First-principles data

| Crystal | Symmetry | Method | Formation energy [eV/atom] | observed |
|---|---|---|---|---|
| LuMoC2 | Pnma, no. 62 | r²SCAN | -0.40 | - |
| SrMg14ZnO16 | I4/mmm, no. 139 | HSE06 | -2.63 | - |
| MgMnTe2 | R-3m, no. 166 | r²SCAN | -0.74 | - |
| Sc4Sb3Te | Cmmm, no. 65 | r²SCAN+rVV10 | -1.21 | - |
| HfSeI | Pmmn, no. 59 | rev-vdW-DF2 | -1.10 | - |
| Dy3AlS6 | Cmc2_1, no. 36 | r²SCAN | -2.14 | - |
| NdPtI | P-3m1, no. 164 | r²SCAN+rVV10 | -1.36 | - |
| Bi12AlO20 | I23 | r²SCAN+rVV10 | -1.46 | - |
| IrSb | P6_3/mmc, no. 194 | r²SCAN+rVV10 | -0.22 | - |
| Y4AgZn3 | R-3m | r²SCAN+rVV10 | -0.36 | - |
| FeSn3 | Cmce, no. 64 | r²SCAN | 0.16 | - |
| tausonite (SrTiO3) | - | r²SCAN | -3.47 | formation enthalpy -1672.4 kJ/mol (298 K) |
| K4Hf5O12 | P-3m1, no. 164 | r²SCAN | -3.24 | - |
| Sc2GeS | I4_1/amd, no. 141 | HSE06 | -1.49 | - |
| BaY2PtO5 | P4/mbm, no. 127 | r²SCAN | -2.96 | - |
| CaReN3 | C2/c, no. 15 | r²SCAN | -0.70 | - |
| Li2BaGeSe4 | I-42m | HSE06 | -1.30 | - |
| La2Ni2O5 | C2/c, no. 15 | r²SCAN+U | -2.55 | - |
| YTiN2 | R-3m, no. 166 | r²SCAN | -1.83 | - |
| InGa7N8 | Cm, no. 8 | r²SCAN | -0.55 | - |
| Pd5TlSb | P4/mmm, no. 123 | r²SCAN | -0.37 | - |
| CdSiN2 | Pna2_1, no. 33 | r²SCAN | -0.73 | - |
| Fe4GaAl3 | P4/mmm, no. 123 | r²SCAN | -0.22 | - |
| ThCo2B2 | I4/mmm, no. 139 | r²SCAN | -0.48 | - |